LiYMgBr6 (space group P312)
functional: r2SCAN+rVV10
frequency of the highest optical mode at q = 0 neglecting LO–TO splitting: 272 cm⁻¹
position of the strongest Raman peak between 120 and 400 cm⁻¹: 167 cm⁻¹
Raman scattering efficiency of the strongest peak in the 120–400 cm⁻¹ range: 116.0 10⁻⁹ per cm and steradian
combined scattering efficiency of all Raman peaks from 120 to 400 cm⁻¹ (longitudinal optical phonons omitted): 209.7 10⁻⁹ per cm and steradian
area of the dominant Raman band in the 120–400 cm⁻¹ window normalised to the whole-spectrum area: 39 %